When a substitutional manganese impurity at the gallium site in Ga2S2Te (I41md) (1-in-12 replacement) is calculated with hybrid DFT (HSE06) (remark: doubtful: it includes the strain energy of another functional's geometry), the substitution energy is 0.57 eV. We ran evGW0@r2SCAN on Bi3AsSe3O4 (Amm2) and found that its calculated band-gap energy is 1.21 eV. When PdAuIn2 (P4/mmm) is calculated with r2SCAN+SOC, the calculated band-gap energy is 0.00 eV. We ran hybrid DFT (HSE06) on a (010) slab of lithium azide (LiN3) (C2/m) (thickness t = 11.5 Å) and found that its mean NN distance is 1.411 angstrom, its height difference between the highest and lowest nuclei in the film is 10.06 angstrom and its shortest nearest-neighbor distance is 1.162 angstrom. When the neutral oxygen interstitial in Al5In2AsSb6 (Imm2) (28-atom supercell) is calculated with DFT (LDA), the calculated largest gap near E_F is 0.609 eV and the calculated ε(lowest unoccupied) − ε(highest occupied) is 0.609 eV. When a (11-20) slab of Hf3ZrC2Sn2 (P3m1) (thickness t = 6.6 Å) is calculated with DFT-PBEsol, the surface energy is 2.28 J/m2. When a (100) slab of ScSrAs (P4/nmm) (thickness t = 6.4 Å) is calculated with hybrid DFT (HSE06) (remark: doubtful: it includes the strain energy of another functional's geometry), the surface energy is 0.76 J/m2. When a (110) slab of CuCaO2 (Cmmm) (thickness t = 13.5 Å) is calculated with AM05 (remark: doubtful: it includes the strain energy of another functional's geometry), the surface energy is 1.24 J/m2. We ran vdW-DF-cx on a sheet of Tl2SrO2 (R-3m) (3-layer-thick film) and found that its ionisation energy is 4.76 eV. We ran r2SCAN+rVV10 on a substitutional sulfur impurity at the carbon site (site 1 of 2) in GaV4C3 (P63/mmc) (doped with 16.7% sulfur) and found that its density of electronic states g(E) within roughly 0.4 eV on either side of the Fermi level is 0.561 states/eV per atom. When a neutral silicon-site vacancy in Pd5Si (Cmcm) (supercell size: 36 atoms, chemical potential limit: Si-rich) is calculated with TM (remark: doubtful: it includes the strain energy of another functional's geometry), the formation energy E_f is 3.05 eV. We ran SCAN+rVV10 on a substitutional lead impurity at the nickel site in L12 AlNi3 (doped with 8.33% lead) and found that its total magnetic moment per cell is 0.000 Bohr magnetons and its largest local spin magnetic moment μ_spin is 0.000 Bohr magnetons. We ran DFT (r2SCAN) on a neutral nitrogen-site vacancy (site 1 of 3) in Zr7CN6 (C2/m) (42-atom supercell) and found that its mean outward displacement of first-shell atoms from the defect site is 0.069 angstrom and its maximum change in position of a host atom is 0.076 angstrom. We ran DFT (r2SCAN) on the (001) surface of BaAgInP2 (C2/m) (9.1 Å film) and found that its calculated band-gap energy is 0.72 eV. We ran DFT-PBEsol on a substitutional rhodium impurity at the nickel site (next to 7 Al, 1 Cu and 6 Ni) in Al5CuNi6 (C2/m) (1-in-12 replacement) and found that its density of electronic states g(E) within roughly 0.4 eV on either side of the Fermi level is 0.518 states/eV per atom. When a substitutional mercury impurity at the copper site in SnCu2Te3 (Imm2) (1-in-10 replacement) is calculated with DFT-PBEsol (remark: doubtful: it relaxed to a cell whose proportions differ from the given one's by over 8%), the substitution energy is 0.26 eV. When a (110) slab of Pd3MoHf4 (P4/mmm) (thickness t = 6.9 Å) is calculated with hybrid DFT (HSE06), the vacuum work function is 4.03 eV. When neutral antisite silicon on the gold sublattice in AuSrSi (P63/mmc) (24-atom supercell, referenced to the pure elements) is calculated with DFT-PBEsol, the formation energy E_f is -0.08 eV. When ordered GaP0.4Sb0.6 (Imm2) is calculated with PET-OMAD-S (machine-learned potential), the K_0 is 58 GPa. We ran DFT (r2SCAN) on Ni5Pt2Co2 (C2/m) and found that its density of electronic states g(E) within roughly 0.2 eV on either side of the Fermi level is 0.944 states/eV per atom, its electron spin polarization in an energy window around E_F is -72.93 % and its largest local spin magnetic moment μ_spin is 2.093 Bohr magnetons. When a (001) slab of scheelite-type WBaO4 (I41/a) (thickness t = 12.5 Å) is calculated with HSE06@PBE, the electron affinity χ is 1.72 eV. When a (100) slab of BeCa2N2 (I4/mmm) (thickness t = 5.3 Å) is calculated with hybrid DFT (HSE06) (remark: doubtful), the vacuum work function is 3.73 eV. When Ru8Cu2NiCo3Pt2 (I4mm) is calculated with DFT (r2SCAN) (remark: doubtful: the cell isn't fully relaxed), the density of electronic states g(E) within roughly 0.4 eV on either side of the Fermi level is 1.103 states/eV per atom, the electron spin polarization in an energy window around E_F is 7.98 % and the largest local spin magnetic moment μ_spin is 1.870 Bohr magnetons. When CuAlSeTe (Cc) is calculated with DFT (r2SCAN), the direction-averaged hole mass m_h (harmonic mean) is 0.357 m_e, the shear modulus (VRH average) is 29.23 GPa, the Hill-averaged Young's modulus is 75.94 GPa, the VRH Poisson's ratio is 0.299, the polycrystalline longitudinal elastic wave velocity v_l is 4.488 km s⁻¹ and the transverse elastic wave velocity in the polycrystal is 2.403 km s⁻¹. We ran DFT (LDA) on a (11-20) film of BiGa4In (thickness ≈ 7 Å, Sn substituted for the outermost Ga) (remark: doubtful) and found that its density of electronic states g(E) within roughly 0.2 eV on either side of the Fermi level is 0.548 states/eV per atom. We ran PET-OMat-S (machine-learned potential) on GaLiSSe (Cc) and found that its atomic volume is 22.2 Å3/atom. When LaY5Ir2O14 (C2/m) is calculated with DFT-PBEsol, the atomic volume is 12.8 Å3/atom. We ran PET-OMAD-S (machine-learned potential) on W substituting for Nb (8-fold site) in TaNb6Ru7 (P-1) (1 in 12) and found that its substitution energy is 0.89 eV. We ran r2SCAN+rVV10+SOC on a neutral copper-site vacancy in AlCu2Pt2 (R-3m) (35-atom supercell, referenced to the pure elements) (remark: doubtful: it includes the strain energy of another functional's geometry) and found that its formation energy E_f is 1.25 eV. We ran DFT (LDA) on a sheet of Bi5SbS3Te6 (Cm) (1 ML) and found that its cleaving energy is 0.25 J/m2. When a (110) slab of Co4IrFe (Pmmm) (thickness t = 8.2 Å) is calculated with OFR2 (remark: not the ground state; doubtful: it includes the strain energy of another functional's geometry), the surface energy is 2.25 J/m2. We ran hybrid DFT (HSE06) on a (11-20) slab of Al2GaBP4 (P3m1) (thickness t = 7.4 Å) and found that its surface energy is 0.59 J/m2.